Formula & Symmetry & System & Functional & Remark & Result \\
\hline
SrCoO$_2$Br & #63 & Cl$_{Br}$ defect, 1 out of 6 & DFT-r2SCAN & doubtful: the cells may be in different spin or electronic states, so their differences needn't come from the stated change & DOS within ~0.4 eV of E$_F$ 0.033 states/eV per atom; spin polarization near the Fermi level -96.65 %; largest local magnetic moment (spin contribution) 1.754 μ_B \\
Mg$_5$RhHg & #12 & - & SOGGA & - & DOS within ~0.4 eV of E$_F$ 0.430 states/eV per atom \\
Zr2Sn & I4/mcm & neutral Zr vacancy, 24-atom cell & DFT-PBEsol & - & DOS within ~0.4 eV of E$_F$ 0.683 states/eV per atom \\
Ir$_2$RhPt & #123 & Pt$_{Ir}^{0}$ defect, 32-atom supercell & DFT (LDA) & - & DOS within ~0.4 eV of E$_F$ 1.317 states/eV per atom \\